{"compound": "USb", "space_group": "Pm-3m", "method": "WC", "density of states within about 0.2 eV of the Fermi energy [states/eV per atom]": 2.294, "Fermi velocity averaged over the Fermi surface [10⁵ m/s]": 1.255, "near-EF spin polarization [%]": 81.18, "highest spin magnetic moment among all atomic sites [Bohr magnetons]": 2.305, "experimental value": "USb (phase not stated): ordered moment 2.78 μB (for U, 78 K, neutron diffraction)"}